DFT results

Compound & System & Functional & Remark & E_b relative to 4 free H atoms (positive if bound), at fixed charge q = 0 [eV] & Energy gained on binding 4 isolated hydrogen atoms, Fermi level at the VBM of Si [eV] \\
\hline
V_Si + 4 H near the Si3N4/Si(001) interface & 1.2 Å from interface 1 on the Si side & HSE & one site in one model; includes a wider rearrangement of the stack; its rebonding leaves an atom further out short of a bond; not checked against measurements & 11.31 & 11.31 \\